Calculated properties

Calculations on Cs2TeO4 [Pnma] with r2SCAN yield an elastic modulus c44 of 1.8 GPa, an elastic modulus c55 of 11.1 GPa and an elastic modulus c66 of 8.3 GPa. Calculations on ZnSe2O5 [Pbcn, #60] with r2SCAN shifted to the HSE06 gap yield a refractive index at 589 nm for light polarized along a of 2.03, a refractive index at 589 nm for light polarized along b of 2.07 and a refractive index for 589 nm light polarised parallel to the c-axis of 1.99. Calculations on CaSn5 intermetallic [Cmmm, #65] with r2SCAN yield a N(E_F) of 0.46 per eV per atom. With r2SCAN, we obtain for strontium rhodium silicide (SrRh2Si2) [I4/mmm, #139] an interband part of Im ε(ω) at a photon energy of 3 eV of 13 and an interband part of Im ε(ω) at a photon energy of 5 eV of 5.7. Calculations on tantalum iridium boride (TaIrB) [Pmma, #51] with r2SCAN yield a mean Bader effective charge Q_B of Ta of 1.62 e, a mean Bader effective charge Q_B of Ir of -1.00 e and a mean Bader effective charge Q_B of B of -0.62 e. Calculations on Sc6Ni2In intermetallic [Immm, #71] with r2SCAN (remark: metallic, and in good metals electrons carry most of the heat) yield a B/G of 2.38, a longitudinal sound velocity of 5.15 km s⁻¹, a transverse sound velocity of 2.67 km s⁻¹, an average elastic wave velocity v_m of 2.99 km s⁻¹, a Debye temperature T_D of 325 K and a κ_min of 0.78 W m⁻¹ K⁻¹. Calculations on MoO2Cl2 [Pmm2, #25] with r2SCAN+rVV10 shifted to the HSE06 gap yield a n_∞ of 2.25, an ε_∞ of 5.06, a real refractive index (589 nm) of 2.69, a long-wavelength birefringence of 0.446, a birefringence Δn at 589 nm of 1.002 and an E_onset (direct absorption, α = 1/μm) of 2.37 eV. With r2SCAN+rVV10, we obtain for C13H16I2N4O [P-1, #2] a heat of formation of -0.15 eV per atom.